Computed values

r²SCAN gives Pd6GeSb2 (P-62m) a bare plasma frequency ω_pl of 4.23 eV, a √⟨v_F²⟩ of 4.67 ×10⁵ m/s, a product of electrical resistivity ρ and carrier mean free path λ of 16.3 ×10⁻¹⁶ Ω m², a minimum unscreened plasma frequency of 4.16 eV, a ħω_p (max) of 4.36 eV and a ρλ along the most favorable axis of 16.1 ×10⁻¹⁶ Ω m².
r²SCAN gives Sc6C2PS3 (C2/m) a bare plasma frequency ω_pl of 3.17 eV, a √⟨v_F²⟩ of 5.83 ×10⁵ m/s, a product of electrical resistivity ρ and carrier mean free path λ of 29.3 ×10⁻¹⁶ Ω m², a minimum unscreened plasma frequency of 2.89 eV, a ħω_p (max) of 3.39 eV and a ρλ along the most favorable axis of 26.0 ×10⁻¹⁶ Ω m².
r²SCAN+rVV10 gives Mo2TeSeS2 (P3m1) a bare plasma frequency ω_pl of 0.54 eV, a √⟨v_F²⟩ of 1.79 ×10⁵ m/s, a product of electrical resistivity ρ and carrier mean free path λ of 333 ×10⁻¹⁶ Ω m², a minimum unscreened plasma frequency of 0.00 eV, a ħω_p (max) of 0.66 eV and a ρλ along the most favorable axis of 222 ×10⁻¹⁶ Ω m².
r²SCAN predicts that Ti2Fe3Si (P63/mmc) has a bare plasma frequency ω_pl of 2.57 eV, a √⟨v_F²⟩ of 3.00 ×10⁵ m/s, a product of electrical resistivity ρ and carrier mean free path λ of 24.5 ×10⁻¹⁶ Ω m², a minimum unscreened plasma frequency of 2.09 eV, a ħω_p (max) of 3.32 eV and a ρλ along the most favorable axis of 16.8 ×10⁻¹⁶ Ω m².